LAK on r²SCAN geometries run on amorphous oxide with a metal composition of In:Ga:Zn = 2:3:1, O atom (bonded to 1 In, 1 Ga and 2 Zn; 3.24 Å from the defect) at an O vacancy (charge 0; the missing O was bonded to 1 In, 2 Ga and 1 Zn; nearest metals In at 1.6 Å, Ga at 1.7 Å, Ga at 2.3 Å, Zn at 2.8 Å and Ga at 3.4 Å) (remark: such values missed their lab check; a learned potential made the glass) finished: quadrupole coupling C_Q of ¹⁷O = -0.97 MHz
LAK on r²SCAN geometries run on amorphous InGaO_x (In/Ga = 1/5), O atom (bonded to 1 In and 2 Ga at 1.82 to 2.52 Å), pristine structure from quench run 5 (remark: such values missed their lab check; a learned potential made the glass; the sign means little, as η is near 1) finished: quadrupole coupling C_Q of ¹⁷O = 5.18 MHz
LAK on r²SCAN geometries run on amorphous In-Zn oxide (In:Zn = 5:1), O atom (bonded to 4 In at 2.18 to 2.30 Å), defect-free, quenched sample 6 (remark: such values missed their lab check; a learned potential made the glass) finished: quadrupole coupling C_Q of ¹⁷O = 1.69 MHz
LAK on r²SCAN geometries run on amorphous In-Zn oxide (In:Zn = 1:2), O atom (bonded to 4 In; 3.22 Å from the defect) at an O vacancy holding two H (charge +2; as one H on metal and a hydroxyl; the missing O was bonded to 2 In and 2 Zn; nearest metals Zn at 1.9 Å, In at 2.4 Å, Zn at 2.7 Å, In at 2.7 Å and Zn at 3.1 Å) (remark: such values missed their lab check; a learned potential made the glass) finished: quadrupole coupling C_Q of ¹⁷O = 1.87 MHz
DFT (r2SCAN) run on amorphous oxide with a metal composition of In:Ga:Zn = 2:1:3, O atom (bonded to 2 In and 2 Zn; 3.50 Å from the defect) at an O vacancy holding one H (charge -1; as H on metal; the missing O was bonded to 3 In; nearest metals In at 2.1 Å, In at 2.6 Å, In at 2.6 Å, Ga at 2.6 Å and Ga at 3.1 Å) (remark: such values missed their lab check; a learned potential made the glass; the structure isn't a minimum in HSE06; it may ionize in a larger cell; metals trap two of the electrons, and in HSE06 such forms are almost never as stable as charge +1) finished: quadrupole coupling C_Q of ¹⁷O = 1.67 MHz, field-gradient asymmetry η = 0.56
DFT (r2SCAN) run on amorphous InGaO_x (In/Ga = 2/1), O atom (bonded to 4 In; 3.37 Å from the defect) at an O vacancy holding one H (charge +1; as H on metal; the missing O was bonded to 3 In and 1 Ga; nearest metals In at 2.2 Å, In at 2.2 Å, In at 2.2 Å, Ga at 2.3 Å and Ga at 4.0 Å) (remark: such values missed their lab check; a learned potential made the glass) finished: quadrupole coupling C_Q of ¹⁷O = -1.70 MHz, field-gradient asymmetry η = 0.69
DFT (r2SCAN) run on amorphous GaZnO_x (Ga/Zn = 5/1), O atom (bonded to 3 Ga; 2.66 Å from the defect) at an O vacancy with one H 2.9 Å away (charge -1; as H on metal; the missing O was bonded to 3 Ga; the metals nearest to the vacant site are Ga at 1.6 Å, Ga at 1.6 Å, Ga at 2.1 Å, Ga at 3.4 Å and Ga at 3.4 Å) (remark: such values missed their lab check; a learned potential made the glass; metals trap two of the electrons) finished: quadrupole coupling C_Q of ¹⁷O = 4.54 MHz, field-gradient asymmetry η = 0.89
DFT (r2SCAN) run on amorphous In2O3, O atom (bonded to 4 In; 3.10 Å from the defect) at an O vacancy holding one H (charge +1; as H on metal; the missing O was bonded to 4 In; nearest metals In at 2.0 Å, In at 2.1 Å, In at 2.2 Å, In at 2.9 Å and In at 3.5 Å) (remark: such values missed their lab check; a learned potential made the glass) finished: quadrupole coupling C_Q of ¹⁷O = 3.07 MHz, field-gradient asymmetry η = 0.51
r²SCAN with semicore states run on amorphous InGaO_x (In/Ga = 1/2), O atom (bonded to 3 Ga at 1.81 to 2.04 Å), pristine structure from quench run 5 (remark: such values missed their lab check; a learned potential made the glass) finished: quadrupole coupling C_Q of ¹⁷O = 5.62 MHz
DFT (r2SCAN) run on amorphous InZnO_x (In/Zn = 2/1), O atom (bonded to 2 In and 2 Zn; 2.79 Å from the defect) at an O vacancy holding one H (charge +1; as H on metal; the missing O was bonded to 3 In and 1 Zn; nearest metals In at 1.9 Å, In at 2.3 Å, In at 2.3 Å, Zn at 2.7 Å and In at 3.3 Å) (remark: such values missed their lab check; a learned potential made the glass) finished: quadrupole coupling C_Q of ¹⁷O = 1.85 MHz, field-gradient asymmetry η = 0.74
HSE06 on r²SCAN geometries run on amorphous GaZnO_x (Ga/Zn = 1/1), O atom (bonded to 2 Ga and 1 Zn; 2.72 Å from the defect) at an O vacancy holding two H (charge 0; as two H on metals; the missing O was bonded to 2 Ga and 1 Zn; nearest metals Ga at 1.7 Å, Ga at 2.0 Å, Zn at 2.4 Å, Zn at 3.0 Å and Zn at 3.3 Å) (remark: such values missed their lab check; a learned potential made the glass) finished: quadrupole coupling C_Q of ¹⁷O = 4.79 MHz
LAK on r²SCAN geometries run on amorphous GaZnO_x (Ga/Zn = 2/1), O atom (bonded to 2 Ga and 1 Zn; 2.98 Å from the defect) at an O vacancy holding one H (charge +1; as H on metal; the missing O was bonded to 3 Ga; nearest metals Ga at 1.7 Å, Ga at 2.1 Å, Ga at 3.0 Å, Ga at 3.0 Å and Zn at 3.1 Å) (remark: such values missed their lab check; a learned potential made the glass) finished: quadrupole coupling C_Q of ¹⁷O = 3.71 MHz
DFT (r2SCAN) run on amorphous oxide with a metal composition of In:Ga:Zn = 1:4:1, O atom (bonded to 1 In and 2 Ga; 2.80 Å from the defect) at an O vacancy holding two H (charge 0; as two H on metals; the missing O was bonded to 1 In, 1 Ga and 1 Zn; nearest metals Ga at 1.7 Å, Zn at 2.1 Å, In at 2.3 Å, Ga at 3.3 Å and Ga at 3.7 Å) (remark: such values missed their lab check; a learned potential made the glass) finished: quadrupole coupling C_Q of ¹⁷O = 4.85 MHz, field-gradient asymmetry η = 0.51
r²SCAN with semicore states run on amorphous In-Ga-Zn oxide (In:Ga:Zn = 3:2:1), O atom (bonded to 3 In and 1 Zn at 2.07 to 2.20 Å), defect-free, quenched sample 6 (remark: such values missed their lab check; a learned potential made the glass) finished: quadrupole coupling C_Q of ¹⁷O = 2.05 MHz
LAK on r²SCAN geometries run on a-InGaZnO4 obtained at a quenching rate of 3 K ps⁻¹, O atom (bonded to 2 In and 1 Ga; 3.15 Å from the defect) at an O vacancy (charge +2; the missing O was bonded to 1 Ga and 2 Zn; nearest metals Zn at 2.2 Å, Ga at 2.7 Å, Zn at 2.8 Å, Zn at 3.0 Å and Ga at 3.5 Å) (remark: such values missed their lab check; a learned potential made the glass; includes a lasting rearrangement of the glass) finished: quadrupole coupling C_Q of ¹⁷O = 3.82 MHz
HSE06 on r²SCAN geometries run on amorphous oxide with a metal composition of In:Ga:Zn = 1:3:6, O atom (bonded to 1 Ga and 3 Zn; 2.96 Å from the defect) at interstitial H (charge +1; as a hydroxyl; nearest metals Ga at 2.5 Å, Zn at 2.6 Å, In at 3.0 Å, Zn at 3.0 Å and Zn at 3.1 Å) (remark: such values missed their lab check; a learned potential made the glass) finished: quadrupole coupling C_Q of ¹⁷O = 1.30 MHz